Within r2SCAN meta-GGA, substitutional Ga on the Si site in alpha-quartz SiO₂ (net spin 2 μB at charge +1 and 1 μB at charge 0, in a metastable form at charge 0) (remark: one charge would lose its carrier to a band; such energies were too low in their lab check) is found to have a vertical PL energy, conduction band electron captured by the defect at q = +1 of 6.40 eV and a vertical photoionisation energy for hole release from charge state +1 of 0.21 eV. An interstitial Cu atom neighboring substitutional N on the O site in alpha-Al₂O₃ (space group No. 167) (in its lowest form at each charge) was studied in DD-r2SCAN (remark: not checked against measurements), where its lowest eigenvalue of the elastic dipole tensor in charge state 0 (positive for lattice expansion) equals 16.6 eV, its intermediate eigenvalue of the elastic dipole tensor in charge state 0 (positive for lattice expansion) equals 18.6 eV and its maximum eigenvalue of the elastic dipole tensor Pij for q = 0 (positive = expansive) equals 27.0 eV. Within scalar-relativistic PBE0, an isolated system of one neutral ruthenium atom and one neutral antimony atom (lowest electronic state found, head-on collision, by centre-of-mass energy) (remark: not checked against measurements) is found to have a r_min at 1000 eV of 0.708 Å and a r_min at 3000 eV of 0.511 Å. Within transition-state theory on rev-vdW-DF2//r2SCAN+rVV10, trichloro(cyclopentadienyl)hafnium adsorbed on Cu₂O(100) with bridging OH at an areal density of 5.6/nm², standing in for copper's native oxide (1.43 nm² cell, gas at 10 Pa) (remark: not checked against measurements; includes a rearrangement of the surface) is found to have a log10 of the equilibrium fractional coverage by the intact molecule at 250 °C, ignoring reactions of -5.1. In(acac)3 adsorbed on bare wurtzite ZnO(10-10) (coverage 0.54 per nm², intact) was studied in r2SCAN+rVV10 (remark: partly dissociated, with a bond stretched by over 18%), where its length of the shortest adsorbate-to-surface In-O bond equals 2.14 Å, its length of the shortest adsorbate-to-surface O-Zn bond equals 2.00 Å, its largest In-O bond length change, adsorbed minus free molecule equals 1.854 Å, its largest C-O bond length change, adsorbed minus free molecule equals 0.041 Å and its largest C-C bond length change upon adsorption equals -0.023 Å. A W vacancy in W (space group No. 229) was studied in r2SCAN meta-GGA (remark: not checked against measurements), where its migration volume equals 0.8 Å^3, its Vineyard attempt frequency equals 19 THz and its imaginary mode frequency at the transition state (absolute value) equals 0.9 THz. CH₃CH₂CH₂ adsorbed on Si-terminated TiSi₂(111) (Strukturbericht C54) was studied in rev-vdW-DF2 (remark: this method missed its lab check), where its reaction energy of formation from gaseous CH₄ and gaseous H₂ equals 1.42 eV. An O atom (bonded to 2 In, 1 Ga and 1 Zn; 3.72 Å from the defect) at an O vacancy (charge +2; the missing O was bonded to 1 In and 3 Zn; nearest metals Zn at 2.2 Å, In at 2.2 Å, Zn at 2.4 Å, Zn at 2.5 Å and Zn at 3.3 Å) in amorphous InGaZnO4 was studied in LAK on r2SCAN geometries (remark: such values missed their lab check; a learned potential made the glass), where its C_Q(¹⁷O) equals 2.93 MHz. the gas-phase dissociative ionization e⁻ + MoCp2Br → MoCpBr + Cp⁺ + 2 e⁻ was studied in ωB97M-V//ωB97X-D3(BJ) (remark: not checked against measurements), where its thermodynamic threshold (T = 0 K) equals 12.01 eV. gaseous SiCl(NH2) (name: amidochlorosilicon) was studied in B2GP-PLYP-D3(BJ)//ωB97X-D3(BJ) (remark: not checked against measurements), where its VIE equals 9.42 eV, its adiabatic ionization energy (AIE) equals 8.88 eV, its adiabatic EA equals 0.14 eV and its first VDE of the corresponding monoanion equals 1.07 eV. Within HSE06 ΔSCF on r2SCAN geometries, an O atom (neighbours Ga at 1.82 Å (which has 4 O), In at 2.03 Å (6 O), In at 2.16 Å (6 O)) in non-crystalline In-Ga oxide of metal composition In:Ga = 1:1 (defect-free, quenched sample 4) (remark: not checked against measurements; a learned potential made the glass) is found to have a core-electron binding energy shift ΔCEBE of O 1s from the O mean in the defect-free film of -0.08 eV. Within r2SCAN+rVV10//rev-vdW-DF2, the reaction Ta(NH2)Cl* → Ta(HCl)(NH)* on N-terminated ε-TaN(10-11) (remark: this method puts whole depositions too far uphill) is found to have a ΔE_rxn (species adsorbed separately) of 2.59 eV. Within rev-vdW-DF2 on r2SCAN+rVV10 geometries, the reaction Si-CH3 + H2O → Si-OH + CH4 of one molecule with one Si-CH3 bond in hydrogenated amorphous silicon carbide (SiC:H) with 42% H (modelled as Si40C44H60) (at the bond with the lowest transition state found) (remark: barely checked against measurements; the glass is a bond-switching model; probably about 0.2 eV too low, to judge by coupled cluster on molecules) is found to have an activation energy relative to the molecule's lowest-energy state next to the bond of 1.59 eV. substitutional Ti at the Si site in an amorphous SiO₂ stack between Mo(110) electrodes with 1.8 extra O/nm² (2.5 Å from the electrode's outer plane at interface 1, at a site bonded to 4 O, 8.9×10¹³ per cm²) was studied in LAK (remark: one site in one model; includes another atom's leaving its site; includes a wider rearrangement of the stack; not checked against measurements), where its formation energy at the electrode's Fermi level (against hcp Ti and Si) equals -1.67 eV. the gas-phase reaction Si(NMe2)3(NEt2) → Si(NHEt)(NMe2)3 + C2H4 was studied in transition-state theory on ωB97M-V//PBE0-D3(BJ) (remark: not checked against measurements), where its lg(k∞/s⁻¹) at T = 200 °C equals -18.7, its lg(k∞/s⁻¹) at T = 300 °C equals -13.1 and its lg(k∞/s⁻¹) at T = 400 °C equals -9.2. An Al atom (bonded to O and 2 C, and to O of the surface) of intact adsorbed AlMe2(OiPr) on amorphous HfO₂ surface at a coverage of 6.7 OH per nm² (coverage 0.84 per nm²) was studied in r2SCAN ΔSCF on r2SCAN+rVV10 geometries (remark: not checked against measurements; one small patch, and a learned potential made the glass), where its ΔBE(Al 2p3/2) vs. Al bonded to O and 2 C in AlMe2(OiPr) gas equals -2.01 eV, its initial-state part of the Al 2p3/2 shift (relative to Al bonded to O and 2 C in gaseous AlMe2(OiPr)) equals -0.68 eV and its final-state (screening) part of the Al 2p3/2 shift (relative to Al bonded to O and 2 C in gaseous AlMe2(OiPr)) equals -1.33 eV. Within HSE06 (partly with r2SCAN force constants) + T-matrix and Boltzmann transport, B on As's site in zinc-blende AlAs (space group F-43m) (charge -2, no free-carrier scattering) (remark: the same calculation in r2SCAN missed its lab check on dopants that give free carriers; the defect's scattering is probably a little low) is found to have a lattice thermal conductivity (LTC) with 1 × 10^17 defects/cm^3 at T = 300 K of 99.9 W/m·K, a phononic thermal conductivity at 300 K with 1 × 10¹⁸ defects per cubic centimeter of 98.4 W/m·K, a lattice thermal conductivity κl (300 K, 1e19 defects/cm³) of 86.7 W/m·K, a lattice thermal conductivity (LTC) with 1 × 10^20 defects/cm^3 at T = 300 K of 51.2 W/m·K and a kL (300 K, defect conc. 1e21 cm⁻³) of 19.2 W/m·K. Within PBE0-D3(BJ), the gas-phase reaction WCp2H2 + H2 → WCpH3 + CpH (remark: not checked against measurements; a ground state's spin is unsure) is found to have a reaction enthalpy change, ΔH_rxn (298 K) of 328.7 kJ mol⁻¹ and a reaction entropy at 298 K and 1 bar of 113 J/(mol K). Within PBEsol on rescaled r2SCAN geometries (VASP), As_N at the (111) intrinsic stacking fault in AlN (space group No. 216) (charge 0, relative to its site in the bulk) (remark: not checked against measurements) is found to have a relative energy of the site in a hexagonally stacked layer 0.3 Å from the fault centre towards the anion-terminated face of 0.240 eV, a site energy at 2.2 Å from the fault center toward the cation face (hexagonal stacking) of 0.120 eV and an E_seg (cubic stacking, 4.7 Å from the fault midplane toward the cation face) of -0.062 eV. N,N'-dimethylacetamidinate (Me-amd) dissociation Al(Me-amd)(C₂H₅)₂* → Al(C₂H₅)₂* + Me-amd* on Al/Ni-terminated NiAl(110) (Me-amd: N,N'-dimethylacetamidinate) was studied in harmonic transition-state theory on optB88-vdW//rev-vdW-DF2 (remark: the same calculation in rev-vdW-DF2 missed its lab check on barriers), where its log10(kf/s⁻¹) at 200 °C equals 9.1, its log10(kf/s⁻¹) at 300 °C equals 9.8, its log10(kf/s⁻¹) at 400 °C equals 10.3, its log10 kb (s⁻¹ per site, unit coverages) at 300 °C equals 8.5 and its log₁₀ of the surface reaction probability per collision from the gas phase at 300 °C equals 0.0. the gas-phase reaction Ru(mmp)3 → Ru(mmp)2 + mmp (mmp: 1-methoxy-2-methyl-2-propoxo) was studied in ωB97M-V//PBE0-D3(BJ) (remark: not checked against measurements), where its bond-breaking enthalpy at 298 K equals 300.5 kJ mol⁻¹, its ΔG_rxn at 298 K and 1 bar equals 230 kJ mol⁻¹, its ΔG_rxn at 500 K and 1 bar equals 182 kJ mol⁻¹ and its ΔG_rxn at 700 K and 1 bar equals 135 kJ mol⁻¹. the sublimation 1/2 Al2(C7H13N2)2(Me)4(s) → AlC9H19N2(g) (C7H13N2 has SMILES CC(C)[N-]C1=NCCC1) (molecular crystal, space group P21/c, 2 formula units per primitive cell) was studied in r2SCAN+rVV10//rev-vdW-DF2 (remark: the same calculation in rev-vdW-DF2 missed its lab check on differences between like compounds), where its ΔE_sub (static, no vibrations) equals 134.1 kJ mol⁻¹ and its enthalpy of sublimation at 298 K equals 127.0 kJ mol⁻¹. CCHCHCHC(a) → CHCHCHC(a) + C(a) on Ru(0001) precovered with 3.9 × 10¹⁴ N atoms/cm² (1.02 nm² cell) was studied in rev-vdW-DF2 (remark: the layer rearranges into a higher form than its reference, and a lower one may exist; the search may have missed a lower arrangement of the layer), where its stretched C–C distance of the dissociating bond in the transition state equals 2.30 Å, its magnitude of the imaginary vibrational wavenumber at the saddle point, slab kept rigid equals 193 cm^-1, its total net Bader charge of the adsorbed species in the TS geometry equals -1.09 e and its ZPVE correction to the forward barrier height equals -0.08 eV. Within transition-state theory on r2SCAN+rVV10, (tert-butylimido)tris(dimethylamido)tantalum adsorbed on amorphous Si₃N₄ surface with 4.3 NH₂ nm⁻² and 4.3 NH nm⁻² (1.16 nm² cell) (remark: not checked against measurements; crowded by its periodic images; one patch of a glass that a learned potential made; the slab has a lower form) is found to have an Arrhenius parameter Ea of molecular desorption at 250 °C of 1.05 eV, a log10 of the prefactor of molecular desorption in s⁻¹ at 250 °C of 19.3, a log10 of the first-order rate constant for molecular desorption in s⁻¹ at 150 °C of 6.8, a log10 of the first-order rate constant for molecular desorption in s⁻¹ at 250 °C of 9.2, a log10 of the first-order rate constant for molecular desorption in s⁻¹ at 350 °C of 10.8 and a log10 of the first-order rate constant for molecular desorption in s⁻¹ at 450 °C of 11.9. an isolated system of one neutral fluorine atom and one neutral technetium atom (lowest electronic state found) was studied in scalar-relativistic r2SCAN, where its E_HOMO at R = 1.1 Å equals -4.25 eV, its E_HOMO at R = 1.2 Å equals -4.40 eV, its E_HOMO at R = 1.3 Å equals -3.77 eV, its E_HOMO at R = 1.4 Å equals -3.68 eV, its E_HOMO at R = 1.5 Å equals -3.61 eV and its E_HOMO at R = 1.6 Å equals -3.61 eV. Within scalar-relativistic r2SCAN, an isolated system of one neutral hydrogen atom and one neutral lithium atom (lowest electronic state found, relative to the separate atoms) (remark: not checked against measurements) is found to have a pair potential V(r) at r = 0.25 Å of 65.06 eV, a pair potential V(r) at r = 0.3 Å of 47.70 eV, a pair potential V(r) at r = 0.35 Å of 36.58 eV, a pair potential V(r) at r = 0.4 Å of 28.90 eV, a pair potential V(r) at r = 0.45 Å of 23.19 eV and a pair potential V(r) at r = 0.5 Å of 18.61 eV. an isolated system of one neutral copper atom and one neutral antimony atom (lowest electronic state found, relative to the separate atoms) was studied in scalar-relativistic ωB97M-V (remark: not checked against measurements), where its pair potential V(r) at r = 1.3 Å equals 39.69 eV, its pair potential V(r) at r = 1.4 Å equals 24.75 eV, its pair potential V(r) at r = 1.5 Å equals 15.16 eV, its pair potential V(r) at r = 1.6 Å equals 8.925 eV, its pair potential V(r) at r = 1.8 Å equals 2.167 eV and its pair potential V(r) at r = 2 Å equals -0.666 eV. The 108 O atoms in amorphous In2O3 (defect-free, quenched sample 2) was studied in r2SCAN meta-GGA (remark: not checked against measurements; a learned potential made the glass), where its standard deviation of per-atom O 1s binding-energy shifts in the initial-state approximation equals 0.33 eV, its most negative initial-state O 1s XPS chemical shift from the mean binding energy equals -0.71 eV and its maximum initial-state O 1s binding-energy shift relative to the mean over these atoms equals 0.89 eV. Within rev-vdW-DF2, the reaction MoCp2* → Mo(Cp)* + (Cp)* on Mo/N-terminated β-Mo2N(001) (remark: this method missed its lab check) is found to have an Ea from the adsorbed reactant of 0.51 eV. HfSi₂ (space group No. 63) (0.2 at.% excess Si) was studied in RPBE + transition-state theory with r2SCAN vibrations (remark: the same calculation in r2SCAN missed its lab check on diffusion in compounds; a lower path may exist), where its activation energy for net-transport (non-tracer) diffusion of Hf along the c axis at 300 °C equals 3.18 eV, its log10 D_Hf (cm²/s) at 100 °C, ∥ c, net transport, not tracer equals -44.8, its log10 D_Hf (cm²/s) at 300 °C, ∥ c, net transport, not tracer equals -29.8 and its log10 D_Hf (cm²/s) at 400 °C, ∥ c, net transport, not tracer equals -25.6. Within GGA-PBEsol, the band of the bend of SiH bonded to C and two Si (mixed with the skeletal bend at C bonded to four Si; antisymmetric Si-C stretch of C bonded to four Si; the lower in wavenumber of 2 such; 2 modes per cell) at the reacting site after the step SiH2Cl2(g) → SiHCl2* + H* (at the two atoms of one dimer (bare Si and bare C)) on clean Si(001)-(2×1) surface (2.4 nm² cell) (remark: not checked against measurements; the product may have lower forms; less sure, as it couples to atoms that were held) is found to have an infrared intensity per cell for polarization perpendicular to the surface of 0.0 km/mol. the Cl-loss channel forming Fe(CO)₄⁻ in DEA to gaseous FeCl(CO)₄ was studied in r2SCAN-D4//ωB97X-D3(BJ) (remark: not checked against measurements), where its thermodynamic threshold (T = 0 K) equals 0.49 eV.